1. Mg3HgZnSe5 (R3m): HSE06 formation enthalpy -1.07 eV/atom
2. Pt5PdZn4 (P4/mmm): vdW-DF-cx (remark: doubtful: it includes the strain energy of another functional's geometry) formation enthalpy -0.55 eV/atom